A defect pair of a H interstitial defect and an O interstitial in monoclinic hafnium dioxide (net magnetization 1 μB (q = -2), 0 μB (q = -3), metastable geometry for q = -3) was studied in HSE06 (remark: one charge is never the lowest (negative U); the pair isn't bound at some charges; one vibration describes it poorly; such values missed their lab check), where its Huang–Rhys factor for lattice relaxation after the charge-state change -3 → -2, evaluated in charge state -2 equals 45, its effective vibrational energy ħΩ of the charge -2 state along the -2/-3 configuration coordinate equals 56 meV and its effective vibrational energy ħΩ of the charge -3 state along the -2/-3 configuration coordinate equals 36 meV. Substitutional Ir on the Zr site in baddeleyite (zirconium oxide) (spin-polarized, total moment 0 μB at charge state -1 and 1 μB at charge state -2) was studied in DD-r2SCAN (remark: a lower electronic state was found; one charge is never the lowest (negative U); one vibration describes it poorly; from an extrapolated curve; such values missed their lab check), where its Huang–Rhys factor for lattice relaxation after the charge-state change -1 → -2, evaluated in charge state -2 equals 100. Within HISS, a defect pair of substitutional Hf on the Al site and a H interstitial defect in alpha-aluminium oxide (space group R-3c, #167) (net magnetization 0 μB (q = +2), 1 μB (q = +1), metastable geometry for q = +2) (remark: one charge is never the lowest (negative U); the pair isn't bound at some charges; one vibration describes it poorly; such values missed their lab check) is found to have a Huang–Rhys factor for lattice relaxation after the charge-state change +1 → +2, evaluated in charge state +2 of 38, an effective vibrational energy ħΩ of the charge +2 state along the +2/+1 configuration coordinate of 139 meV, a Huang–Rhys factor for lattice relaxation after the charge-state change +2 → +1, evaluated in charge state +1 of 34, an effective vibrational energy ħΩ of the charge +1 state along the +2/+1 configuration coordinate of 59 meV and a free-to-bound emission linewidth at 0 K (electron capture in charge state +2) of 0.58 eV. Substitutional Sb on the N site in w-aluminium nitride (net magnetization 1 μB (q = +5), 0 μB (q = +4), metastable geometry for q = +4) was studied in HISS (remark: one charge is never the lowest (negative U); the spin is unsure; an unsure charge correction; one vibration describes it poorly; such values missed their lab check), where its Huang–Rhys factor for lattice relaxation after the charge-state change +4 → +5, evaluated in charge state +5 equals 51, its effective vibrational energy ħΩ of the charge +5 state along the +5/+4 configuration coordinate equals 23 meV, its Huang–Rhys factor for lattice relaxation after the charge-state change +5 → +4, evaluated in charge state +4 equals 69, its effective vibrational energy ħΩ of the charge +4 state along the +5/+4 configuration coordinate equals 17 meV and its free-to-bound emission linewidth at 0 K (electron capture in charge state +5) equals 0.41 eV. Within HISS, substitutional Sc on the B site in c-boron monoarsenide (spin-polarized, total moment 1 μB at charge state +1 and 0 μB at charge state 0) (remark: it has rearranged away from the named sites; one vibration describes it poorly; from an extrapolated curve; such values missed their lab check) is found to have a Huang–Rhys factor for lattice relaxation after the charge-state change 0 → +1, evaluated in charge state +1 of 33. Within r2SCAN, Fe on La's site in hexagonal La2O3 (space group P-3m1) (net spin 7 μB at charge +2 and 6 μB at charge +1) (remark: the spin is unsure; one vibration describes it poorly; from an extrapolated curve; such values missed their lab check) is found to have a Huang–Rhys factor for lattice relaxation after the charge-state change +1 → +2, evaluated in charge state +2 of 31. A vacancy of B in h-BN (space group P63/mmc) (net spin 2 μB at charge -1 and 1 μB at charge -2) was studied in DD-r2SCAN (remark: one vibration describes it poorly; such values missed their lab check), where its Huang–Rhys factor for lattice relaxation after the charge-state change -2 → -1, evaluated in charge state -1 equals 48, its effective vibrational energy ħΩ of the charge -1 state along the -1/-2 configuration coordinate equals 29 meV, its Huang–Rhys factor for lattice relaxation after the charge-state change -1 → -2, evaluated in charge state -2 equals 9.4, its effective vibrational energy ħΩ of the charge -2 state along the -1/-2 configuration coordinate equals 81 meV and its full width at half maximum of the emission band at 0 K for hole capture at charge -2 equals 0.39 eV. Within r2SCAN, S on O's site next to a vacancy of O in beta-Ga2O3 (space group C2/m) (on the O site with 3 Ga neighbours at a mean 1.91 Å and the O site with 3 Ga neighbours at a mean 1.91 Å, net spin 0 μB at charge +2 and 1 μB at charge +1, in a metastable form at charge +2) (remark: one charge is never the lowest (negative U); one vibration describes it poorly; such values missed their lab check) is found to have a Huang–Rhys factor for lattice relaxation after the charge-state change +1 → +2, evaluated in charge state +2 of 80, an effective vibrational energy ħΩ of the charge +2 state along the +2/+1 configuration coordinate of 14 meV and an effective vibrational energy ħΩ of the charge +1 state along the +2/+1 configuration coordinate of 20 meV. Mg on Si's site next to Ti on Si's site in beta-Si3N4 (space group P63/m) (net spin 0 μB at charge 0 and 1 μB at charge -1, in a metastable form at charge -1) was studied in r2SCAN (remark: the spin is unsure; one vibration describes it poorly; from an extrapolated curve; such values missed their lab check), where its Huang–Rhys factor for lattice relaxation after the charge-state change -1 → 0, evaluated in charge state 0 equals 54. Substitutional B on the Be site in wurtzite beryllia (net magnetization 1 μB (q = -2), 0 μB (q = -3), metastable geometry for q = -2) was studied in HISS (remark: one charge is never the lowest (negative U); one vibration describes it poorly; such values missed their lab check), where its Huang–Rhys factor for lattice relaxation after the charge-state change -3 → -2, evaluated in charge state -2 equals 36, its effective vibrational energy ħΩ of the charge -2 state along the -2/-3 configuration coordinate equals 67 meV, its Huang–Rhys factor for lattice relaxation after the charge-state change -2 → -3, evaluated in charge state -3 equals 33, its effective vibrational energy ħΩ of the charge -3 state along the -2/-3 configuration coordinate equals 73 meV and its full width at half maximum of the emission band at 0 K for hole capture at charge -3 equals 0.74 eV. A defect pair of a C substitutional and a Na interstitial defect in elemental silicon-I (spin-polarized, total moment 0 μB at charge state +1 and 1 μB at charge state 0) was studied in HISS (remark: one charge is never the lowest (negative U); the pair isn't bound at some charges; one vibration describes it poorly; from an extrapolated curve; such values missed their lab check), where its Huang–Rhys factor for lattice relaxation after the charge-state change +1 → 0, evaluated in charge state 0 equals 35. A H interstitial defect in calcium difluoride (CaF2) (space group Fm-3m, #225) (spin-polarized, total moment 0 μB at charge state +1 and 1 μB at charge state 0) was studied in DD-r2SCAN (remark: one charge is never the lowest (negative U); one vibration describes it poorly; such values missed their lab check), where its Huang–Rhys factor for lattice relaxation after the charge-state change 0 → +1, evaluated in charge state +1 equals 92, its effective vibrational energy ħΩ of the charge +1 state along the +1/0 configuration coordinate equals 74 meV and its effective vibrational energy ħΩ of the charge 0 state along the +1/0 configuration coordinate equals 43 meV. Within HSE06, F on O's site next to Sn on Si's site in α-quartz SiO2 (space group P3221) (net spin 1 μB at charge 0 and 0 μB at charge -1, in a metastable form at charge 0) (remark: it has rearranged away from the named sites; one vibration describes it poorly; such values missed their lab check) is found to have a Huang–Rhys factor for lattice relaxation after the charge-state change -1 → 0, evaluated in charge state 0 of 61, an effective vibrational energy ħΩ of the charge 0 state along the 0/-1 configuration coordinate of 19 meV, a Huang–Rhys factor for lattice relaxation after the charge-state change 0 → -1, evaluated in charge state -1 of 66, an effective vibrational energy ħΩ of the charge -1 state along the 0/-1 configuration coordinate of 20 meV, a free-to-bound emission linewidth at 0 K (electron capture in charge state 0) of 0.56 eV and a full width at half maximum of the emission band at 0 K for hole capture at charge -1 of 0.54 eV.